| Crystal | Space group | Functional | Bulk modulus B$_0$ [GPa] |
|---|---|---|---|
| Pd2GeSi | P21/m | PET-OMat-S (machine-learned potential) | 133 |